DFT results

CdMg₃O₄ [Pm3̄m, No. 221]
functional: DFT (PBE)
remark: doubtful: it includes the strain energy of another functional's geometry
alloy formation enthalpy from the Fm3̄m parent compounds MgO and CdO: 127.2 meV per atom